Simulation summary

With PBEsol ΔSCF on r2SCAN+rVV10 geometries, we obtain for a Cl atom (in AlCl2; bonded to Al) of the adsorbed product of the step O-H* + AlCl3 → O-AlCl2* + HCl on bixbyite (Ia-3) In2O3 with a hydroxylated (111) face carrying bridging OH at an areal density of 3.4 nm⁻² (coverage 0.56 per nm²) (remark: not checked against measurements; the product may have lower forms) a Cl 2p3/2 core-electron binding energy shift (ΔCEBE) relative to Cl bound to Al in an isolated AlCl3 molecule of -3.19 eV.
With RPBE//rev-vdW-DF2, we obtain for H2* → 2 H* on O-precovered Ir(211) (9.1 O/nm²) (1.09 nm² cell) (remark: the layer has a lower arrangement that the search missed; the search may have missed a lower arrangement of the layer; the saddle is mainly another motion than the bond's breaking) a transition-state level on the energy profile, with the gas-phase reactant as zero of 0.39 eV.
With r2SCAN+rVV10, we obtain for the reaction Si-C + HCl → Si-Cl + H-C of one molecule with one Si-C bond in hydrogenated amorphous silicon carbonitride (SiCN:H) with 21% H (modelled as Si46N32C26H28) (at one 1.96 Å bond picked for a low transition state and as typical, with the attacked Si bonded to 2 N and 2 C, and the leaving C to 1 H and 3 Si at angles of 106°, 114° and 120° to the bond) (remark: barely checked against measurements; the glass is a bond-switching model; this glass's gap and easiest reactions may be those of defects; probably about 0.2 eV too low, to judge by coupled cluster on molecules) an ETS (vs. free gas + empty glass) of 0.44 eV and an activation barrier ΔE‡ referenced to the molecule's most stable precursor state at the bond of 1.01 eV.
Calculations on an H atom (neighbours Ga at 1.56 Å (which has 3 O); nearest O at 2.79 and 2.85 Å) at an O vacancy holding one H (charge 0; as H on metal; the missing O was bonded to 3 Ga; nearest metals Ga at 1.9 Å, Ga at 2.1 Å, Ga at 2.3 Å, Ga at 3.1 Å and Ga at 3.1 Å) in amorphous Ga2O3 with HSE06 on r2SCAN geometries (remark: not checked against measurements; a learned potential made the glass; this form is never the stable one in HSE06) yield a ¹H isotropic hyperfine coupling constant of 8.4 MHz, a ¹H hyperfine interaction along the principal axis of weakest coupling of 0.4 MHz, an intermediate-magnitude principal value of the ¹H hyperfine tensor of 1.5 MHz and a ¹H hyperfine interaction along the principal axis of strongest coupling of 23.2 MHz.
Calculations on a Bi_Mo center in cubic Mo (space group Im-3m) with r2SCAN (remark: not checked against measurements) yield a dissolution energy of Bi, referenced to bulk Bi of 2.36 eV.
Calculations on an O atom (bonded to 2 In, 1 Ga and 1 Zn; 3.81 Å from the defect) at interstitial H (charge +1; as a hydroxyl; nearest metals Ga at 2.4 Å, Zn at 2.4 Å, Ga at 2.9 Å, Zn at 3.0 Å and In at 3.3 Å) in amorphous multicomponent oxide with In, Ga and Zn cations in a mole ratio of 2:1:2 with HSE06 on r2SCAN geometries (remark: such values missed their lab check; a learned potential made the glass) yield a nuclear quadrupole coupling constant C_Q of ¹⁷O of 2.88 MHz.
With G0W0@ωB97X-D3(BJ)//ωB97X-D3(BJ), we obtain for gaseous Pd(O2CH)2 (name: bis(formato)palladium) (remark: not checked against measurements) a binding energy of occupied level 1 counted down from the HOMO, degenerate levels counted once of 10.3 eV, a binding energy of occupied level 2 counted down from the HOMO, degenerate levels counted once of 10.5 eV, a binding energy of occupied level 3 counted down from the HOMO, degenerate levels counted once of 10.9 eV, a binding energy of occupied level 4 counted down from the HOMO, degenerate levels counted once of 11.6 eV, a binding energy of occupied level 5 counted down from the HOMO, degenerate levels counted once of 11.7 eV and a binding energy of occupied level 6 counted down from the HOMO, degenerate levels counted once of 12.1 eV.
Calculations on an O atom (bonded to 3 Ga; 1.81 Å from the defect) at interstitial H (charge -1; as a hydroxyl; nearest metals Ga at 2.4 Å, Ga at 2.5 Å, Ga at 2.5 Å, Ga at 2.7 Å and Ga at 2.8 Å) in amorphous In-Ga-O with In:Ga = 1:5 with r2SCAN (remark: not checked against measurements; a learned potential made the glass; metals trap two of the electrons, and in HSE06 such forms are almost never as stable as charge +1; without the cell's charged background, about 0.2 eV higher per unit of positive charge; with the core hole its sign may differ) yield a ΔEB(O 1s, initial state) with respect to the pristine-film O average of -0.18 eV and a change in the atom's initial-state O 1s binding energy on introducing the defect of 0.08 eV.
With r2SCAN ΔSCF on HSE06 geometries, we obtain for an As atom (bonded to 1 H at 1.51 Å, 1 As at 2.44 Å, 1 Ga at 2.50 Å and 1 In at 2.71 Å; bonded to the added H; 1.4 Å into the In0.5Ga0.5As from the interface) at a regular As-As bond with added 2 H (charge +2; 1.1 Å into the In0.5Ga0.5As from the interface) in a stack of Al2O3/As-terminated In0.5Ga0.5As(001) (remark: atoms' shifts narrowly missed their lab check; one small model of the interface; the alloy is an ordered stand-in; atoms move off their sites) a XPS binding-energy shift of As 3d from the same atom's defect-free value of 1.43 eV.
With HISS, we obtain for V_O close to the interface of SiO2 with unstrained Si0.25Ge0.75(001) (2.9 Å into the amorphous SiO2 from interface 2, at a site bonded to 2 Si) (remark: one site in one model; one charge is only metastable; the same calculation in HSE06 missed its lab check) a (+2/+1) charge transition level above the VBM of Si0.25Ge0.75 of -0.21 eV, a (+2/0) charge transition level above the VBM of Si0.25Ge0.75 of -1.64 eV and a (+1/0) charge transition level above the VBM of Si0.25Ge0.75 of -3.08 eV.
With HSE06-D3(BJ)//r2SCAN+rVV10, we obtain for the etch step (*Ge)GeH3 + HCl(g) → *GeH + GeH3Cl(g) (HCl breaking the last Ge-Ge back bond) on Ge(111), with one H on each top Ge atom (1.25 nm² cell) (remark: r2SCAN+rVV10 missed its lab check on barriers) an E_act (adsorbed reactants → TS) of 1.61 eV, a ΔETS vs. isolated reactants of 1.44 eV, a reverse barrier from the adsorbed products of 1.66 eV and a max(E_later − E_earlier) over all pairs of states on the reaction pathway, desorption included of 1.61 eV.
Calculations on an O atom (in H5O3Si2; bonded to 2 O) of the adsorbed product of the step O-SiH2(SiH3)* + O3 → O-SiH(SiH3)(OOOH)* (earlier: Si3H8 binds at O-H and loses SiH3 as SiH4) on α-cristobalite SiO2(101) with 4.9 Q³ silanols/nm² (coverage 0.61 per nm²) with r2SCAN ΔSCF on r2SCAN+rVV10 geometries (remark: not checked against measurements; the product may have lower forms) yield an initial-state part of the O 1s shift (relative to O bonded to 2 O in gaseous O3) of -4.49 eV.
Calculations on a B_i center in hexagonal Zr (space group P6_3/mmc) (under 1 bar each of B2H6 and H2, if no compound forms) with r2SCAN (remark: this method missed its lab check on heats of solution; beyond the dilute limit, so only a formal value) yield a log₁₀ ceq (dissolved B atoms per host atom, T = 100 °C) of 14.8, a log₁₀ ceq (dissolved B atoms per host atom, T = 400 °C) of 10.6 and a log₁₀ ceq (dissolved B atoms per host atom, T = 800 °C) of 8.7.
With r2SCAN, we obtain for interstitially incorporated Au in amorphous Ti38B25N37 (relaxed from the largest voids, mean over sites) (remark: a learned potential made the glass) a net atomic charge of Au at its resting site from Bader analysis of -0.54 e, a VB(Au), relaxed site of 20.3 Å3, a local magnetic moment of Au in the relaxed position of 0 Bohr magnetons and a nearest-neighbor distance of Au in the relaxed structure of 2.21 angstrom.
With r2SCAN molecular dynamics, we obtain for one impact of a neutral 25 eV He atom on Br-passivated 2×1 Si(100) surface with each dimer atom capped by a single Br (incident along the normal, aimed at a point 0.1 Å from the highest Si atom, on a line that passes 0.77 Å from Br 2.1 Å above the top and 0.10 Å from Si at the top, slab at 0 K, depths below the host's highest atom, negative above it) (remark: one trajectory, not a mean) a kinetic energy of the target slab 11.2 fs into the simulation of 1.37 eV, a kinetic energy of the target slab 13.3 fs into the simulation of 1.50 eV, a kinetic energy of the target slab 35.7 fs into the simulation of 4.49 eV, a kinetic energy of the target slab 57.4 fs into the simulation of 3.64 eV, a kinetic energy of the target slab 82.3 fs into the simulation of 3.70 eV and a kinetic energy of the target slab 103.3 fs into the simulation of 3.45 eV.
Calculations on the recoil ejection of Br from the surface of initially clean Cu(111) with 18.2 Br atoms added per nm² (kick along the outward normal to the Br atom, which has 2 Br-Cu bonds to the surface and is outermost, 0.66 nm² cell at 0 K) with r2SCAN yield a mean d_Br-Cu to the surface prior to the kick of 2.37 angstrom, a net atomic charge from Bader analysis of the Br atom about to be kicked of -0.42 e and an average net atomic charge (Bader) per Cu atom bonded to it before the recoil is applied of 0.63 e.
Calculations on RP-phase Sr4Ti3O10 with 2 Pb_Sr per 2 f.u. (lowest arrangement found, stress-free, space group P1, the ideal Ruddlesden-Popper cell's axes a ≤ b) with PBEsol (remark: not checked against measurements; functionals disagree on whether it's polar; the cell is polar, so this may be a frozen ferroelectric's response; includes local shifts around the defects) yield an ionic polarisation (point-charge model, formal valences) of 1.4 μC/cm2.
With PBEsol, we obtain for Al-doped tetragonal (P42/nmc) ZrO2 with Al on 12.5% of cation sites and compensating vacancies on 3.12% of O sites (clamped to the polar phase's (001) plane at +2% biaxial strain, in its own lowest orientation, one quasi-random Zr28Al4O62 cell) (remark: not checked against measurements; the tetragonal cell is distorted, and is tetragonal only on average) a theoretical energy band gap (counting any defect levels) of 3.75 eV.
With HSE06, we obtain for a nearest-neighbor V_O–Ba_Hf pair in baddeleyite-type HfO2 (charge -1, spin 1/2, on the O site with 3 Hf at a mean 2.08 Å, about C1 symmetry, nucleus: O with 4 Hf at 2.17 to 2.27 Å, 2.19 Å from the atom with the most spin) an isotropic part of the ¹⁷O hyperfine tensor of -26.3 MHz, an axial component of the ¹⁷O hyperfine tensor, (A∥ − A_iso)/2 of -6.13 MHz, an eQV_zz/h at the ¹⁷O nucleus of 0.47 MHz, a quadrupolar asymmetry parameter ηQ of 0.46, a net spin within the atom's Voronoi cell of 0.100 electrons and an atomic s spin population ρs (PAW sphere) of 0.003 electrons.
With PBEsol ΔSCF on r2SCAN+rVV10 geometries, we obtain for a surface N atom (bonded to 3 Si, and to Ta of the adsorbate; level with the adsorbate-free surface's top heavy atom) beside intact adsorbed Ta(NtBu)(NEt2)3 on bare (0001) face of beta-Si3N4 (coverage 0.67 per nm²) (remark: its lab check passed, but had no case like this; the surface is metastable, as it has a lower form) a N 1s binding energy (referenced to the vacuum level of the adsorbate-free surface, calibrated to one measured line) of 403.49 eV and a XPS chemical shift of N 1s from the substrate component of 0.67 eV.
Calculations on the reaction Hf* + 4 F* + 4 Si(CH3)3(OCH3)(g) → Hf vacancy + Hf(OCH3)4(g) + 4 SiF(CH3)3(g) at a top Hf atom (originally bonded to 6 F; already out on the surface, 6.3 Å from its lattice site) on fluorinated monoclinic HfO2(-111) surface at a F coverage of 18.3 nm⁻² (in a rebuilt form of the surface, 1.31 nm² cell) with RPBE//r2SCAN+rVV10 (remark: r2SCAN+rVV10 missed its lab check on which materials etch; the surface has many rebuilt forms, and lower ones may exist; the surface is metastable, as it has a lower form) yield an energy change of the overall reaction per etched atom of 0.55 eV.
Calculations on the aqueous cleavage of the Si-Ge bond of SiH(GeH3)2-GeH3 (a cluster model of SiGe) by NH2O⁻ (3 further explicit waters, etchant at 1 mol/L, associative path) with r2SCAN-D4/SMD//B3LYP-D4 (remark: this method missed its lab check; ωB97M-V's barriers for Ge and SiGe are far above those from measured etch rates) yield an activation free energy at 25 °C (largest rise from the reactants or any earlier minimum) of 61.3 kJ/mol and a decadic logarithm of the Eyring–Polanyi rate per bond in s⁻¹ at 25 °C with etchant at 1 mol dm⁻³ of 2.1.
Calculations on an O atom (bonded to 3 In and 1 Ga; 3.95 Å from the defect) at an O vacancy (charge +2; the missing O was bonded to 3 In; nearest metals In at 2.7 Å, In at 2.7 Å, Ga at 2.8 Å, In at 2.9 Å and In at 3.2 Å) in amorphous In-Ga oxide (In:Ga = 1:1) with LAK on r2SCAN geometries (remark: such values missed their lab check; a learned potential made the glass; the sign means little, as η is near 1) yield a nuclear quadrupole coupling constant C_Q of ¹⁷O of -1.70 MHz.
Calculations on an O vacancy near the interface of amorphous ZrO2 on amorphous SiO2 (1.4 Å into the amorphous SiO2 from interface 2, at a site bonded to 2 Si + 1 Zr) with HSE06 (remark: one site in one model; this method missed its lab check) yield an isotropic 91Zr hyperfine parameter at the most spin-polarized atom in charge state -1 of 49.2 MHz.
With PBE0-D3(BJ)/SMD//B3LYP-D4, we obtain for the cleavage of the Si–N bond of the silicon nitride cluster model Si(NH2)3-NH2 by H3PO4 in aqueous solution (2 further explicit waters, etchant at 1 mol/L, associative path) (remark: this method missed its lab check; the change with temperature is unreliable; ωB97M-V's Si-N barriers are far below those from measured etch rates) a decadic logarithm of the Eyring–Polanyi rate per bond in s⁻¹ at 80 °C with etchant at 1 mol dm⁻³ of 5.7 and a decadic logarithm of the Eyring–Polanyi rate per bond in s⁻¹ at 160 °C with etchant at 1 mol dm⁻³ of 7.4.
With HSE06 on r2SCAN geometries, we obtain for Hg replacing Zn at a screw-type threading dislocation with a c-type Burgers vector in hexagonal ZnO (space group P6_3mc) (Burgers vector [0001], line along [0001], lowest core structure found, one defect per 10.4 Å of line) (remark: not checked against measurements) a most stable charge state at the dislocation core with the Fermi level at mid-gap of 0.00 e, a most stable charge state in the bulk with the Fermi level at mid-gap of 0.00 e, a charge transition level ε(+2/+1) at the dislocation core, relative to the bulk VBM of 0.48 eV and a charge transition level ε(+1/0) at the dislocation core, relative to the bulk VBM of 0.59 eV.
With LAK on r2SCAN geometries, we obtain for an O atom (bonded to 2 Ga and 2 Zn; 2.59 Å from the defect) at an O vacancy holding one H (charge -1; as H on metal; the missing O was bonded to 2 Ga and 1 Zn; nearest metals Ga at 1.5 Å, Ga at 1.5 Å, Zn at 2.1 Å, Zn at 3.5 Å and Zn at 3.6 Å) in amorphous multicomponent oxide with In, Ga and Zn cations in a mole ratio of 1:4:1 (remark: such values missed their lab check; a learned potential made the glass; metals trap two of the electrons, and in HSE06 such forms are almost never as stable as charge +1; the sign means little, as η is near 1) a nuclear quadrupole coupling constant C_Q of ¹⁷O of -3.05 MHz.
With HSE06-D3(BJ)//r2SCAN+rVV10, we obtain for a neutral Ca atom on Ga's site in H-covered GaN(000-1) (H on three top atoms in four, 1.05 nm² cell) (remark: r2SCAN+rVV10 missed its lab check; includes a rearrangement of the surface; may include the trapping of the dopant's carrier; the polar slab has an unscreened field) an E_seg, 6th → 4th layer (negative if favorable) of -0.61 eV.
Calculations on a (0001) slab in vacuum with 6 cation layers cleaved from bulk wurtzite GaN (space group P6_3mc) (2×2 cell, with 4 × (NH2⁻ added on the positive face and H⁺ added on the negative face) per 35 Å² cell) with PBEsol on r2SCAN+rVV10 geometries (remark: not checked against measurements; unsure, as the film's gap is nearly or fully closed in r2SCAN+rVV10; sensitive to the arrangement of H) yield a vacuum level (VL) offset of the +P face with respect to the −P face of 3.44 eV.
With PW6B95-D3(BJ)//ωB97X-D3(BJ), we obtain for the product-side complex in the gas-phase protolytic ligand exchange AlHF2 + H2 → AlH2F + HF (singlet) (remark: not checked against measurements) a relative enthalpy ΔH at 298 K (isolated reactants taken as zero) of 124.5 kJ/mol.
With r2SCAN, we obtain for a Zn atom (bonded to 4 O at 1.91 to 2.11 Å) (the lower in coupling of 2 such) in amorphous Ga-Zn-O with Ga:Zn = 1:2 (defect-free, quenched sample 5) (remark: such values missed their lab check; a learned potential made the glass) a C_Q (e²qQ/h) of ⁶⁷Zn of -18.5 MHz and a ηQ of 0.29.
With LAK on r2SCAN geometries, we obtain for an O atom (bonded to 2 In and 1 Ga; 3.64 Å from the defect) at an O vacancy (charge +2; the missing O was bonded to 1 In and 2 Ga; nearest metals Ga at 2.1 Å, Ga at 2.2 Å, In at 2.3 Å, Ga at 3.2 Å and In at 3.5 Å) in amorphous In-Ga oxide (In:Ga = 2:1) (remark: such values missed their lab check; a learned potential made the glass) a nuclear quadrupole coupling constant C_Q of ¹⁷O of -2.65 MHz.